Computed values

* NbSe2 (P63mc): r2SCAN+rVV10 Fermi-level DOS projected onto Nb 4d orbitals (per eV per Nb atom) 0.77, Fermi-level DOS projected onto Se 4p orbitals (per eV per Se atom) 0.10
* monoclinic La<sub>3</sub>Ni<sub>2</sub>Ga<sub>4</sub> (C2/m, #12): r2SCAN Fermi-level DOS projected onto La 5d orbitals (per eV per La atom) 0.42, Fermi-level DOS projected onto La 4f orbitals (per eV per La atom) 0.067, Fermi-level DOS projected onto Ni 3d orbitals (per eV per Ni atom) 0.35, Fermi-level DOS projected onto Ga 4s orbitals (per eV per Ga atom) 0.018, Fermi-level DOS projected onto Ga 4p orbitals (per eV per Ga atom) 0.31
* monoclinic LaY<sub>3</sub>Te<sub>6</sub> (P2<sub>1</sub>/m, #11): r2SCAN+SOC magnitude of the valence-band spin splitting 0.00 meV, spin-splitting coefficient α<sub>VB</sub> 0.00 eV Å, conduction band spin-splitting energy 0.00 meV, conduction-band spin-splitting coefficient α 0.00 eV Å
* Ca4AgAu3 (I4/mmm): r2SCAN mean Bader atomic volume of calcium 14.0 Å3, mean Bader atomic volume of silver 30.9 Å3, mean Bader atomic volume of gold 34.3 Å3
* HfZr2Cu (P4/mmm): r2SCAN atomic volume 20.0 Å³ per atom
* Zr2Fe2RhIrAl2 (P-4m2), 193Ir Mössbauer spectrum: r2SCAN Ir IS vs. Ir metal 0.80 mm/s
* monoclinic Na<sub>2</sub>MnTi<sub>2</sub>Te<sub>6</sub> (C2/m, #12): r2SCAN+rVV10 atomic volume 28.3 Å³ per atom
* monoclinic Lu<sub>5</sub>As<sub>2</sub>O<sub>10</sub>Cl (C2/m, #12): r2SCAN average Bader charge of Lu 2.23 e, average Bader charge of As 1.74 e, average Bader charge of O -1.38 e, average Bader charge of Cl -0.79 e
* triclinic CsHSeO<sub>3</sub> (P-1, #2): r2SCAN V<sub>zz</sub>(Cs) -4.77 ×10²¹ V/m², cesium electric field gradient (EFG) asymmetry parameter 0.98, Cs quadrupolar coupling magnitude 0.395 MHz, highest-frequency Cs NQR line 0.076 MHz, V<sub>zz</sub>(H) 2.86 ×10²¹ V/m², hydrogen electric field gradient (EFG) asymmetry parameter 0.14
* orthorhombic Pt<sub>6</sub>AuZn<sub>5</sub> (Immm, #71): r2SCAN modulus of rigidity (G) 61.6 GPa, Young's modulus 167 GPa, Poisson's ratio ν 0.36, calculated density 16.1 g/cm^3, bulk modulus (K) 198 GPa, Ranganathan–Ostoja-Starzewski anisotropy index 0.82
* hexagonal HfTiAl (P6<sub>3</sub>/mmc, #194): r2SCAN number of electrons in occupied 5d states per Hf atom 3.2, E<sub>F</sub>-referenced center of mass of the occupied Hf 5d partial DOS -1.68 eV, number of electrons in occupied 3d states per Ti atom 2.9, E<sub>F</sub>-referenced center of mass of the occupied Ti 3d partial DOS -1.23 eV, number of electrons in occupied 3p states per Al atom 2.5, E<sub>F</sub>-referenced center of mass of the occupied Al 3p partial DOS -2.28 eV
* tetragonal Sr<sub>2</sub>Mn<sub>2</sub>CmO<sub>7</sub> (I4mm, #107): r2SCAN+U net magnetic moment 0.00 μB per formula unit, spin polarisation at the Fermi level 100 %